{"formula": "W2Nb2S5Se3", "sg": "Pm", "case": "Te-for-Se substitution (Te_Se) (site 1 of 3), 1 of 6 replaced", "xc": "rev-vdW-DF2", "density of states within about 0.4 eV of the Fermi level [states/eV per atom]": 0.534}
{"formula": "TiCuB", "sg": "Cmcm", "case": "C substituting for B, 1 in 10", "xc": "SOGGA", "density of states within about 0.4 eV of the Fermi level [states/eV per atom]": 0.298}